DFT results

Ag5Ge2 [R-3m] was studied in GGA-PBEsol, where its DOS near EF (about ±0.2 eV) equals 0.319 states/eV per atom.
Within vdW-DF2, α-Sn [Fd-3m] is found to have a DOS near EF (about ±0.2 eV) of 0.175 states/eV per atom and a ⟨vF⟩ of 6.451 10⁵ m/s.
Within GGA-PBEsol, vanadium dioxide [I4_1/amd, #141] is found to have a DOS near EF (about ±0.2 eV) of 0.627 states/eV per atom, a spin polarization near the Fermi level of 94.84 % and a highest spin moment of any atom of 1.049 μB.
Within PBE+D3(BJ), ReSSe [P6_3mc, #186] (at 1 GPa) (remark: doubtful: the k-mesh, or the interpolation on it, may be too coarse) is found to have a DOS near EF (about ±0.2 eV) of 0.706 states/eV per atom.
hafnium silicon telluride [P4/nmm, #129] was studied in LDA (VWN) (remark: doubtful), where its DOS near EF (about ±0.2 eV) equals 0.142 states/eV per atom.
PbSi7 [R3m, #160] was studied in GFN1-xTB (tight binding), where its DOS near EF (about ±0.2 eV) equals 0.229 states/eV per atom.
tantalum phosphide [P-6m2, #187] was studied in GGA-PBEsol, where its DOS near EF (about ±0.2 eV) equals 0.153 states/eV per atom, its ⟨vF⟩ equals 3.655 10⁵ m/s, its isotropic shear modulus μ (Hill approximation) equals 133.4 GPa, its E_VRH equals 332.0 GPa, its C11 equals 309.1 GPa and its C12 equals 125.7 GPa.
Within GGA-PBEsol, Zn2Sn2C3 [R3m, #160] is found to have a DOS near EF (about ±0.2 eV) of 0.146 states/eV per atom.
Cu5AuSn2 [Amm2, #38] was studied in r²SCAN, where its DOS near EF (about ±0.2 eV) equals 0.247 states/eV per atom.
Sn3ZnO4 [Pm-3m, #221] was studied in r²SCAN, where its DOS near EF (about ±0.2 eV) equals 0.198 states/eV per atom.
PdNiS2 [Pmm2] was studied in r²SCAN (remark: doubtful), where its DOS near EF (about ±0.2 eV) equals 0.147 states/eV per atom.
Hf2ZrCN2 [I4/mmm, #139] (biaxially strained by -2.4% in the (001) plane) was studied in GGA-PBE, where its DOS near EF (about ±0.2 eV) equals 0.227 states/eV per atom, its E(ε) − E(0) equals 29.47 meV per atom and its average in-plane normal stress (+ tensile, − compressive) equals -16.89 GPa.
WReS4 [P-6m2, #187] (at 6 GPa) was studied in r²SCAN, where its DOS near EF (about ±0.2 eV) equals 0.535 states/eV per atom.
AuInO2 [R-3m] was studied in AM05, where its DOS near EF (about ±0.2 eV) equals 0.162 states/eV per atom and its ⟨vF⟩ equals 1.873 10⁵ m/s.
Within rev-vdW-DF2, HfTiVN3 [I4mm, #107] ((001) plane strained biaxially by +2.4%, remaining dimensions unchanged) is found to have a DOS near EF (about ±0.2 eV) of 0.580 states/eV per atom.
Within LDA (VWN), WTiP2I2 [P-6m2] is found to have a DOS near EF (about ±0.2 eV) of 1.418 states/eV per atom.
Hf2Ag [I4/mmm, #139] (at 6 GPa) was studied in GGA-PBEsol, where its DOS near EF (about ±0.2 eV) equals 0.410 states/eV per atom and its ⟨vF⟩ equals 4.908 10⁵ m/s.
Ru5Co4Ni [P4/mmm] was studied in RPBE, where its DOS near EF (about ±0.2 eV) equals 1.572 states/eV per atom, its spin polarization near the Fermi level equals -35.79 % and its highest spin moment of any atom equals 1.440 μB.
Within GGA-PBE, YBaCuFeO5 [P4mm, #99] ((001) plane strained biaxially by -1.5%, remaining dimensions unchanged) is found to have a DOS near EF (about ±0.2 eV) of 0.206 states/eV per atom, a highest spin moment of any atom of 3.250 μB and an E(ε) − E(0) of 8.185 meV per atom.
Within LDA, zinc germanium arsenide [R3m, #160] (strained +3.6% in shear between [1-100] and [0001]) (remark: doubtful: the k-mesh, or the interpolation on it, may be too coarse) is found to have a DOS near EF (about ±0.2 eV) of 0.166 states/eV per atom and a ⟨vF⟩ of 4.693 10⁵ m/s.
TiBiAl2O6 [R32, #155] was studied in GGA-PBE, where its DOS near EF (about ±0.2 eV) equals 0.312 states/eV per atom, its spin polarization near the Fermi level equals 99.87 % and its highest spin moment of any atom equals 0.938 μB.
D019 Ti3Sn [P6_3/mmc, #194] was studied in LDA, where its DOS near EF (about ±0.2 eV) equals 1.021 states/eV per atom.
Within GGA-PBE, PbSnCTe [R3m, #160] is found to have a DOS near EF (about ±0.2 eV) of 0.321 states/eV per atom.
TiPtSi2 [Pmn21] (+1.5% biaxial strain in the (001) plane, other dimensions held) was studied in GGA-PBE, where its DOS near EF (about ±0.2 eV) equals 0.451 states/eV per atom, its E(ε) − E(0) equals 6.755 meV per atom and its average in-plane normal stress (+ tensile, − compressive) equals 4.899 GPa.
Within WC, VWN2 [Pmm2, #25] (biaxially strained by +0.8% in the (001) plane) is found to have a DOS near EF (about ±0.2 eV) of 0.471 states/eV per atom.
Within LDA, CdSnS2 [P4mm] (remark: doubtful) is found to have a DOS near EF (about ±0.2 eV) of 0.201 states/eV per atom.
Within LAK, alpha-tin monoxide [P4/nmm, #129] ((001) plane strained biaxially by -3.6%, remaining dimensions unchanged) is found to have a DOS near EF (about ±0.2 eV) of 0.069 states/eV per atom.
KGdIr2Se6 [P4/mmm, #123] was studied in PW91+U, where its DOS near EF (about ±0.2 eV) equals 0.790 states/eV per atom and its spin polarization near the Fermi level equals -2.20 %.
An atomically thin sheet of nickel(II) telluride (under an in-plane biaxial strain of +3.6%) was studied in RPBE, where its DOS near EF (about ±0.2 eV) equals 0.936 states/eV per atom.
Within PBE+D3(BJ), TaWS4 [P-6m2] (+1.6% uniaxial strain along [11-20], other dimensions held) is found to have a DOS near EF (about ±0.2 eV) of 0.391 states/eV per atom, an E(ε) − E(0) of 2.975 meV per atom and a uniaxial stress (tension positive) of 3.445 GPa.
Within GGA-PBE, TaNb2Ru3 [P4/mmm, #123] (biaxially strained by -2.4% in the (100) plane) is found to have a DOS near EF (about ±0.2 eV) of 1.076 states/eV per atom, an E(ε) − E(0) of 18.60 meV per atom and an average in-plane normal stress (+ tensile, − compressive) of -6.966 GPa.
Within GGA-PBEsol, CaAg [Cmcm] is found to have a DOS near EF (about ±0.2 eV) of 0.564 states/eV per atom and a ⟨vF⟩ of 5.754 10⁵ m/s.